pyrophanite (TiMnO₃) | DFT (r2SCAN) (remark: not the ground state) | net magnetization 1.00 Bohr magnetons per atom